## reconstructed bare monoclinic HfO$_2$(001) with O then replaced by 2 Br at 0.9 per nm², recoil ejection of HfBr from the surface, outward-normal kick to the whole HfBr group incl. shared ligands, 5 Hf-O and 2 Br-Hf bonds to the surface, Hf 1.92 Å below the highest atom, 1.06 nm² cell, 0 K
r²SCAN results
mean d_Hf-O to the surface prior to the kick: 2.08 Å
mean d_Br-Hf to the surface prior to the kick: 3.17 Å
length of the group's internal Hf-Br bond before the kick: 2.81 Å
summed Bader atomic charges of the moiety before the momentum kick: 1.89 e
net Bader charge of the kicked hafnium atom prior to recoil: 2.54 e
mean partial charge from Bader analysis on the hafnium attached to it before momentum transfer: 2.51 e